baddeleyite (ZrO2), O self-interstitial paired with Cl substituting for O (O_i–Cl_O), charge -2, spin 1/2, on the O site with 3 Zr at a mean 2.09 Å, about C1 symmetry, nucleus: Zr with 7 O at 2.05 to 2.28 Å, 5.63 Å from the atom with the most spin by HSE06 hybrid DFT (remark: hardly checked against measurements for such a metal; much of the isotropic part may be the PAW potential's error; the isotropic part is numerically unsure by about 3 MHz; the orbital term is left out, and may be large; the isotropic part lacks core polarization) → a_iso(⁹¹Zr) -5.15 MHz
gaseous NbF4, name: niobium tetrafluoride by G0W0@ωB97X-D3(BJ)//ωB97X-D3(BJ) (remark: not checked against measurements) → binding energy of occupied level 7, counted from the highest, with levels of like energy grouped 36.2 eV, binding energy of occupied level 8, counted from the highest, with levels of like energy grouped 36.9 eV
amorphous In-Zn oxide (In:Zn = 1:1), O atom (bonded to 1 In and 3 Zn; 2.77 Å from the defect) at an O vacancy (charge +2; the missing O was bonded to 1 In and 2 Zn; nearest metals Zn at 2.1 Å, Zn at 2.1 Å, In at 2.5 Å, In at 3.4 Å and Zn at 3.5 Å) by LAK on r²SCAN geometries (remark: such values missed their lab check; a learned potential made the glass) → electric quadrupole coupling constant C_Q of the O-17 nucleus 1.97 MHz
reaction of Ta(CH3O)5 with N2H4 to form Ta(NH2NH)(CH3O)4 and CH3OH in the gas phase by ωB97X-D3(BJ) → newly formed Ta–N bond distance in product 1 2.01 Å, Mayer bond order between the newly bonded Ta and N atoms in the first product 1.37, Hirshfeld charge of Ta in the first product 0.79 e, H–O internuclear separation for the new bond in the second-listed product 0.96 Å, Mayer bond order (MBO) of the newly formed H–O bond in the second product 0.98
amorphous gallium zinc oxide with an atomic Ga:Zn ratio of 2:1, O atom (bonded to 2 Ga and 1 Zn; 2.78 Å from the defect) at an O vacancy (charge 0; the missing O was bonded to 2 Ga and 1 Zn; nearest metals Ga at 1.5 Å, Ga at 1.7 Å, Zn at 2.6 Å, Zn at 3.2 Å and Ga at 3.6 Å) by HSE06 on r²SCAN geometries (remark: such values missed their lab check; a learned potential made the glass) → electric quadrupole coupling constant C_Q of the O-17 nucleus 6.02 MHz
amorphous gallium zinc oxide with an atomic Ga:Zn ratio of 5:1, Ga atom (bonded to 5 O; 3.70 Å from the defect) at an O vacancy (charge 0; the missing O was bonded to 2 Ga and 1 Zn; nearest metals Ga at 1.6 Å, Ga at 1.6 Å, Zn at 2.3 Å, Ga at 2.9 Å and Ga at 3.2 Å) by LAK on r²SCAN geometries (remark: such values missed their lab check; a learned potential made the glass) → quadrupole interaction constant C_Q of the ⁷¹Ga nucleus 8.6 MHz
Sc replacing one Rh atom at a depth of 0.8 Å in Si-terminated RhSi(011) (MnP structure), lattice parameters b < a < c, Sc moves off the lattice site on relaxation by rev-vdW-DF2 (remark: this method missed its lab check on pure metals) → energy to replace one rhodium atom with scandium using the elemental solids as reservoirs 0.57 eV, energy change on moving the impurity to this site from an equivalent site 3.3 Å below the surface -0.25 eV
adsorbed Cr monomer at a type-B step (triangular microfacet) on Hf(0001) by RPBE (remark: the same calculation in r2SCAN+rVV10 missed its lab check on metal adatoms) → adatom adsorption energy at the lower step edge, referenced to the isolated atom (negative if bound) -3.067 eV
cubic MgO (No. 225), Ti substituting for Mg paired with F substituting for O (Ti_Mg–F_O), charge 0, spin 3/2, about Cs symmetry, nucleus: O with 5 Mg at 2.05 to 2.11 Å and 1 Ti at 2.23 Å, 2.23 Å from the atom with the most spin by HSE06 hybrid DFT → ¹⁷O principal hyperfine coupling constant (smallest in magnitude) -0.76 MHz, ¹⁷O A-tensor eigenvalue of intermediate magnitude -2.43 MHz, largest-magnitude principal value of the ¹⁷O hyperfine tensor -3.16 MHz, core correction A1c to the ¹⁷O Fermi-contact hyperfine coupling 0.44 MHz
amorphous In-Ga-Zn oxide (In:Ga:Zn = 1:3:6), O atom (bonded to 2 Ga and 1 Zn; 3.21 Å from the defect) at an O vacancy with one H 3.7 Å away (charge -1; as H on metal; the missing O was bonded to 1 Ga and 3 Zn; the metals nearest to the vacant site are Ga at 1.3 Å, Ga at 1.7 Å, Zn at 2.3 Å, Zn at 3.3 Å and Zn at 3.4 Å) by r2SCAN meta-GGA (remark: such values missed their lab check; a learned potential made the glass; metals trap two of the electrons, and in HSE06 such forms are almost never as stable as charge +1) → electric quadrupole coupling constant C_Q of the O-17 nucleus 4.40 MHz, η (EFG) 0.78
α-GaN, N monovacancy paired with Ge substituting for Ga (V_N–Ge_Ga), N↑ − N↓ equivalent to 1 μB at q = +1 and 0 μB at q = 0 by HSE06 hybrid DFT (remark: such values missed their lab check) → lattice relaxation energy in charge state +1, starting from the relaxed structure of charge state 0 0.59 eV, HR factor, q = +1, starting at the q = 0 geometry 17, effective harmonic phonon energy of the q = +1 potential energy curve in the +1/0 configuration coordinate diagram 29 meV, lattice relaxation energy in charge state 0, starting from the relaxed structure of charge state +1 0.59 eV, HR factor, q = 0, starting at the q = +1 geometry 17, effective harmonic phonon energy of the q = 0 potential energy curve in the +1/0 configuration coordinate diagram 30 meV
bare C54-phase TiSi2(001), C atom (bonded to 2 F and 2 C; one of 4 alike) of intact adsorbed octafluorocyclobutane, surface concentration Γ = 0.64 nm⁻² by r²SCAN on r²SCAN+rVV10 geometries (remark: the thin slab distorts; the surface is metastable, as it has a lower form; at best metastable, as a reacted form is lower) → ground-state partial charge on C from Bader analysis 1.32 e, Bader charge of C with the core hole (hole charge included) 0.29 e, increase in the adsorbate's Bader electron population with the core hole (an overestimate of the charge transfer) 0.87, highest minus lowest initial-state C 1s core-level shift (CLS) among like atoms 0.25 eV
amorphous indium gallium oxide with an atomic In:Ga ratio of 1:5, O atom (neighbours Ga at 1.86 Å (which has 4 O), Ga at 1.93 Å (4 O), Ga at 1.94 Å (4 O); 2.1 Å from the defect) at an O vacancy (charge +2; the missing O was bonded to 3 Ga; nearest metals Ga at 2.0 Å, Ga at 2.2 Å, Ga at 2.3 Å, Ga at 3.2 Å and Ga at 3.9 Å), spectrum broadened by 1 eV, photon energies calibrated using the experimental ZnO peak by r²SCAN with a full core hole (remark: not checked against measurements; a learned potential made the glass) → peak absorption cross section at the oxygen K edge (1st peak out of 3) 1.15 Mb, cross section at the 2nd of 3 maxima in the O K-edge NEXAFS 0.92 Mb, maximum cross-section of the 3rd of 3 peaks in the O K-edge absorption spectrum 0.40 Mb
initially bare CoSi2(111), ending in a Si-Co-Si trilayer, after adsorbing 3.6 N per nm², 1.10 nm² cell by r²SCAN+rVV10 (remark: a rebuilt layer, which a real surface needn't reach; from a provisional projection; this coverage is unstable against its neighbours, or a lower structure was missed) → mean N-Si ICOHP for added nitrogen bonded to 3 Si -7.48 eV, mean ICOBI per N–Si bond, added N with 3 Si neighbours 0.81
amorphous Ga-Zn oxide (Ga:Zn = 1:5), O atom (bonded to 3 Zn at 1.90 to 1.94 Å), defect-free, quenched sample 7 by r2SCAN meta-GGA (remark: such values missed their lab check; a learned potential made the glass) → electric quadrupole coupling constant C_Q of the O-17 nucleus 2.18 MHz, η (EFG) 0.83
hydrogen adatom on the Rh(111) surface precovered with 1.9 hfac per nm², 1.57 nm² cell, hfac: hexafluoroacetylacetonate by optB88-vdW//rev-vdW-DF2 (remark: the same calculation in rev-vdW-DF2 missed its lab check on clean surfaces; the clean surface's cell may differ in width) → shift in adsorption energy vs. the clean surface (positive if weaker) 0.07 eV
Nb_i in amorphous ZrB2, relaxed from the largest voids, site-averaged by r2SCAN meta-GGA (remark: not checked against measurements; a learned potential made the glass) → dissolution energy relative to bulk Nb 0.22 eV
α-cristobalite SiO2(101) surface with 4.9 single silanol groups/nm², reaction O-B(OMe)2* + H2O → O-B(OH)(OMe)* + MeOH (co-reactant's ligand exchange; following O-H* + B(OMe)3 → O-B(OMe)2* + MeOH; the grafted B is bonded to one O of the surface), A_cell = 1.63 nm² by HSE06-D3(BJ)//r²SCAN+rVV10 (remark: not checked against measurements) → reactant Ead (negative for exothermic adsorption) -0.74 eV, energy of reaction ΔEr (reactants and products both separated) 0.29 eV, net energy change from isolated reactants to isolated products at the most favorable site examined 0.04 eV, reaction energy from isolated reactants to adsorbed products (before desorption) -0.43 eV, energy change on desorption of the product molecule (adsorbed → gas) 0.72 eV
amorphous mixed oxide of indium, gallium and zinc in the atomic proportions 1:4:1, 102 O atoms, defect-free, melt-quenched sample 8 by r2SCAN meta-GGA (remark: such values missed their lab check; a learned potential made the glass) → mean absolute C_Q(¹⁷O) (all sites) 4.52 MHz, mean absolute value of C_Q (e²qQ/h) for ¹⁷O at the 77 sites bound to 3 metal centres 5.08 MHz, mean absolute value of C_Q (e²qQ/h) for ¹⁷O at the 25 sites bound to 4 metal centres 2.79 MHz
amorphous Al2O3 with 7.2 OH per nm², surface O atom (bonded to H and Al, and to Zn of the adsorbate; 0.5 Å below the adsorbate-free surface's top heavy atom) beside the adsorbed product of the step O-H* + ZnEt2 → O-ZnEt* + C2H6, coverage 0.90 per nm² by HSE06 ΔSCF on r²SCAN+rVV10 geometries (remark: its lab check passed, but had no case like this; one small patch, and a learned potential made the glass; the surface is metastable, as it has a lower form; the product may have lower forms) → O 1s core-level binding energy (CLBE, from the surface's pre-adsorption vacuum level, aligned to one measured peak) 537.64 eV, ΔBE(O 1s) vs. the substrate peak 1.65 eV
one Pb atom on defect-free freestanding single-layer 1T-PtS2, as adsorbed by r²SCAN+rVV10 (remark: this method missed its lab check) → distance of the atom from the monolayer mid-plane 3.19 Å
reaction AlH3(N(CH3)3)* → AlH3* + N(CH3)3* on Al/Ni-terminated NiAl(110) precovered with 2.4 dmap per nm², 1.64 nm² cell, dmap: 1-dimethylamino-2-propoxide by RPBE//rev-vdW-DF2 (remark: the layer has a lower arrangement that the search missed; the barrier may be far too high, as the path may not begin at the reactant's lowest pose; the clean surface's cell may differ in width; the clean surface's value is doubtful) → change in transition-state energy from the clean surface, with both energies relative to the gas 0.86 eV
monoclinic (P21/c) HfO2 with Y on 6.25% of the cation sites and compensating vacancies on 1.56% of the O sites, with the dopants filling adjacent cation planes in turn, normal to the polar phase's b axis, stress-free, Hf30Y2O63 cell by DFT-LDA → tr(ε^S)/3 (static, relative) 17.3, smallest eigenvalue of the static εr tensor at zero strain change 14.3, intermediate principal clamped static permittivity ε^S 18.0, largest principal low-frequency dielectric constant, clamped (fixed strain) 19.5
c-Si, substitutional Zn dopant paired with a substitutional Sn dopant (Zn_Si–Sn_Si), ground-state structure at each charge state q by DD-r²SCAN → lowest principal elastic dipole moment at charge -2 and EF = Ev (positive sign: defect expands the lattice) 7.2 eV, middle of the three eigenvalues of the elastic dipole P, charge state q = -2, Fermi level pinned at the VBM, P > 0 for expansion 8.1 eV, largest elastic dipole eigenvalue at charge -2, Fermi energy at the valence-band maximum (positive if the lattice expands) 8.1 eV